LaInPo2 (Amm2), Tl substituting for In, 1 in 6 by r2SCAN+rVV10+SOC (remark: doubtful: it includes the strain energy of another functional's geometry) → substitution energy E_sub 0.1 eV
palladium platinum antimonide PdPtSb2 (P-3m1) by PET-OMat-S (machine-learned potential) → volume 21 Å^3/atom